| Crystal | Symmetry | Functional | Remark | Bulk/shear modulus ratio | Speed of sound (longitudinal) [km/s] | Shear sound velocity [km/s] | Debye sound velocity vD [km/s] | Debye temperature [K] | Minimum phonon thermal conductivity [W/m-K] |
|---|---|---|---|---|---|---|---|---|---|
| ZrTiSbP | P-6m2 | r2SCAN | metallic, and in good metals electrons carry most of the heat | 1.62 | 5.96 | 3.47 | 3.85 | 425 | 0.99 |